{"compound": "am-InGaZnO4", "system": "Zn atom (bonded to 4 O; 3.98 Å from the defect) at an O vacancy holding one H (charge +1; as H on metal; the missing O was bonded to 1 In, 1 Ga and 1 Zn; nearest metals Zn at 2.0 Å, Ga at 2.0 Å, In at 2.5 Å, Ga at 2.7 Å and Ga at 3.1 Å)", "method": "r2SCAN", "remark": "such values missed their lab check; a learned potential made the glass", "zinc-67 quadrupolar coupling C_Q [MHz]": 19.9, "η_Q": 0.41}